DFT results

We ran harmonic transition-state theory on RPBE//rev-vdW-DF2 on conversion of surface-bound cyclo[C(CH2)CHCHCHCH] to cyclo[C(CH)CHCHCHCH] by O adatoms, with OH* as co-product, on Ir(111) and found that its log10(k_f/s⁻¹) at 200 °C, per site at unit coverages is -2.4, its log10(k_f/s⁻¹) at 300 °C, per site at unit coverages is 0.3, its log10(k_f/s⁻¹) at 400 °C, per site at unit coverages is 2.2 and its log10 of the reverse reaction rate per site in s⁻¹ at unit coverages and 300 °C is 7.7.

When the reaction C2H3O2* + H2O → AcOH + OH* at a full inhibitor layer of acetic acid (bound by AcOH + OH* → C2H3O2* + H2O; 3.4 per nm²) on amorphous SiO2 with 4.1 OH per nm² (1.45 nm² cell, gas at 10 Pa) is calculated with transition-state theory on r2SCAN+rVV10 (remark: this method missed its lab check on layers' densities and losses; one patch of a glass that a learned potential made; the saddle covers only part of the step; the slab has a lower form), the Arrhenius activation energy E_a with the adsorbed state as initial state, T = 250 °C is 0.43 eV, the base-10 logarithm of the Arrhenius A factor for reaction from the adsorbed precursor state in s⁻¹ at 250 °C is 11.6, the decadic logarithm of the rate coefficient in s⁻¹ for reaction out of the adsorbed state at 250 °C is 7.5, the log10 of the reverse rate constant in s⁻¹ at 250 °C is 7.7 and the log10 of the reaction probability at 250 °C is -3.7.